SrCaAsI [#25], (001) biaxial strain, ε = +1%
functional: LAK
volume: 45.5 Å³ per atom

SnGa2O4 [Ama2]
functional: DFT-PBEsol
mass per unit volume: 5.165 g cm⁻³
mean nearest-neighbour distance: 1.884 Å
a-axis length: 8.441 Å
unit-cell parameter b: 9.489 Å
unit-cell parameter c: 5.172 Å
mean distance d_avg of the 5 nearest atoms from the Sn site: 2.420 Å